Computed values

Calculations on an antiparallel bilayer of CdI2-type ZnCl2 on H-MoTe2 in AbA AcB stacking (sites lettered from the bottom, anions in capitals, strained to a common lattice) with optB86b-vdW (remark: not checked against measurements) yield an electrostatic potential of the top vacuum region relative to the bottom one of 84.1 mV. With HSE06-D3(BJ) on r²SCAN+rVV10 geometries, we obtain for the AbA AcB structure of the antiparallel (AP) bilayer with PtS₂ above H-MoTe₂ (sites lettered from the bottom, anions in capitals, strained to a common lattice) (remark: not checked against measurements) an electrostatic potential of the top vacuum region relative to the bottom one of -58.5 mV. Calculations on an antiparallel bilayer of GaSe-type AlS on H-MoTe2 in AbA CbbC stacking (sites lettered from the bottom, anions in capitals, strained to a common lattice) with optB86b-vdW (remark: not checked against measurements) yield an electrostatic potential of the top vacuum region relative to the bottom one of 80.7 mV, an interlayer shear phonon frequency with the layers treated as rigid of 14.5 1/cm and a rigid-layer breathing mode frequency of 31.1 1/cm. With HSE06-D3(BJ) on r²SCAN+rVV10 geometries, we obtain for an antiparallel bilayer of CdI2-type CaCl2 on InSe in AbbA BaC stacking (sites lettered from the bottom, anions in capitals, strained to a common lattice) (remark: not checked against measurements) an electrostatic potential of the top vacuum region relative to the bottom one of 35.4 mV.